[a mean-field microkinetic model on r2SCAN+rVV10//rev-vdW-DF2 (worse than guessing on published processes)] thermal atomic layer deposition of TiSi₂ from TiBr₄ followed by SiH₂Cl₂ on the Si/Ti-terminated (131) surface of C54-TiSi₂ (indexed with a < b < c), doses: 10 Pa for 2 s then 100 Pa for 10 s, with 5 s purges (remark: this model missed its lab check; some by-products' volatility is assumed; saturation is unsure, as dense layers rebuild the surface; no growth of TiSi2, with solid TiCl3 favoured; that may be false, as this functional puts deposition too far uphill; not yet steady): net growth per cycle (GPC) of Si at 100 °C = 0.00 atoms/nm², net growth per cycle (GPC) of Ti at 100 °C = 0.00 atoms/nm²